When gaseous Fe(chd)(CO)3⁺ (doublet, cation of: tricarbonyl(1,3-cyclohexadiene)iron) is calculated with ωB97X-D3(BJ), the lowest Hirshfeld spin population among the carbonyl ligands is 0.00 and the Hirshfeld spin pop. per CO ligand (max) is 0.03.